## Cl-capped (001) face of silicon with 2×1 periodicity, band of the symmetric Ge-H stretch of GeH3 bonded to Ge (one mode per cell) at the reacting site after the step GeH4(g) + Cl* → GeH3* + HCl(g) (at a surface Ge atom next to Si), simulation cell of 2.4 nm²
r2SCAN+rVV10 results
remark: the product may have lower forms
harmonic vibrational frequency: 2157 1/cm
0→1 transition wavenumber (Morse oscillator estimate): 2082 1/cm
harmonic wavenumber with deuterium substituted for hydrogen: 1529 1/cm